Calculated properties

## reaction Ni(iPr-amd)2* → Ni(CH3CH(CH3)NC(CH2)NCH(CH3)CH3)(iPr-amd)* + H* on Ni/Si-terminated NiSi(111) precovered with 3.9 CH3 per nm², 1.54 nm² cell, iPr-amd: N,N'-diisopropylacetamidinate
rev-vdW-DF2 results
remark: this method missed its lab check on clean surfaces' barriers; an adsorbed state may be short-lived; the surface itself rearranges; the layer rearranges into a higher form than its reference, and a lower one may exist
forward activation barrier from the adsorbed reactant: 1.48 eV